1. trigonal Zn₂CdS₃ (P3m1), +2.4% biaxial strain in the (0001) plane: GW (G0W0 from PBEsol) calculated energy gap 2.15 eV
2. monoclinic WHfO₅ (C2), at 8 GPa: PBE0@PBE calculated energy gap 5.11 eV
3. monoclinic PbAu₂Na₂Ge (Cm), +4.5% biaxial strain in the (001) plane: PBE+D3(BJ) calculated energy gap 0.00 eV
4. trigonal ordered W₀.₁₂₅Mo₀.₈₇₅N (P3m1): r2SCAN+SOC calculated energy gap 0.00 eV